| compound | symmetry | functional | calculated band gap [eV] |
|---|---|---|---|
| monoclinic Ag3TeS3 | P2_1/m, no. 11 | HSE | 0.00 |